We ran PBE+D3(BJ) on Mo2Re2S3Se2Te3 in Cm, monoclinic and found that its mean Mo–neighbor distance (6 nearest neighbors) is 2.565 Å and its mean Re–neighbor distance (6 nearest neighbors) is 2.547 Å.
We ran r²SCAN+D3(BJ) on WMo2NbSe8 in Pmm2, orthorhombic and found that its mean Mo–neighbor distance (6 nearest neighbors) is 2.536 Å.
We ran PBE on MoAl2W3N6 in Cm, monoclinic and found that its mean Mo–neighbor distance (6 nearest neighbors) is 2.215 Å and its mean Al–neighbor distance (6 nearest neighbors) is 2.082 Å.